| Compound | System | Theory | Remark | Average a-axis polar displacement of zirconium atoms [Å] | Average Zr polar off-centering along b [Å] | Average polar displacement of Zr along c [Å] |
|---|---|---|---|---|---|---|
| SrZrO3 (perovskite, 8 f.u.) with Er-for-Zr substitution (×2) and O vacancy (×1) | lowest-energy ordering sampled, stress-free Pm structure, pseudocubic axes labeled so that a ≤ b ≤ c | DFT-PBEsol | not checked against measurements; includes local shifts around the defects | 0.000 | 0.026 | 0.027 |
| SrZrO3 (perovskite, 8 f.u.) with Y-for-Zr substitution (×2) and O vacancy (×1) | lowest-energy ordering sampled, stress-free Pm structure, pseudocubic axes labeled so that a ≤ b ≤ c | DFT-PBEsol | not checked against measurements; includes local shifts around the defects | 0.000 | 0.025 | 0.030 |